DFT results

Compound; Symmetry; Theory; Remark; E_form [eV atom⁻¹]
Al1 Ca1 Zn1; #129; DFT-PBEsol; -; -0.25
As1 Cd2 P2 Sb1 Sn2; #5; DFT-PBEsol; -; -0.04
As7 Ga5 In2; #160; DFT-r2SCAN; -; -0.41
Hf1 In1 Ru2; #225; PET-OMat-S (machine-learned potential); -; -0.40
Ag2 Au2 Ba1 Ca1; #164; PET-OMAD-S (machine-learned potential); -; -0.47
IrRhZnAl; F-43m; r2SCAN-L; -; -0.72
Au1 Ca1 Ge1; #194; DFT-PBEsol; -; -0.69
Co1 Ti2; #139; DFT-r2SCAN; -; -0.28
ZrTi3Pb2O4; Amm2; DFT-r2SCAN; -; -2.08
Cd3 Hg1 Mn2 Te6; #156; SCAN+rVV10; not the ground state; -0.38
Ge1 Pd1 Si1; #107; PET-OMat-S (machine-learned potential); -; -0.05
Ba1 Ni1 Sn3; #107; DFT-PBEsol; -; -0.55
As1 Bi2 P1 Ti4; #10; DFT-r2SCAN; -; -0.69
K2 Pt1; #225; RPA@r2SCAN; -; -0.04
Al1 Ta2 Zr3; #65; PET-MAD-S 1.6 (machine-learned potential); -; -0.05
S3 Se1 W2; #156; SevenNet-0 (machine-learned potential); doubtful: it includes the strain energy of another functional's geometry; -0.80
MnInCd; Pmmm; DFT-HSE06; -; 0.05
Ge7 Sn1; #115; DFT (LDA); -; 0.03
Rh5Ge3; Cmmm; N12; -; -0.58
Ag2 Lu1; #139; rVV10; -; -0.32
Cu7 Si1; #225; DFT-PBEsol; -; -0.07
In2 Zn1 Zr1; #123; DFT-r2SCAN; -; -0.35
Au1 O1 Sc1 Se1; #67; rMS-RPBEl; doubtful: it includes the strain energy of another functional's geometry; -1.65
Ag1 Pd1 Sr1; #187; DFT-HSE06; doubtful: it includes the strain energy of another functional's geometry; -0.44
Al1 Mg2 Sn1; #139; DFT (LDA); -; -0.08
In3 P1 S3; #8; PET-OMAD-S (machine-learned potential); -; -0.43
S2 Sb2 Sn1 Te2; #160; DFT-r2SCAN; doubtful: it includes the strain energy of another functional's geometry; -0.21
Ge1 Ir1 Ru1; #189; DFT-HSE06; -; -0.10
Ga6P2As3Sb; Pmm2; DFT-r2SCAN; -; -0.42
Al1 Ga2 In1 N2 P2; #6; DFT-r2SCAN; -; -0.37
As1 Ge2 Hg2 Sb3; #5; DFT (LDA); -; 0.10
F6 Hg1 Li2 Mg1; #146; r2SCAN+SOC; -; -2.86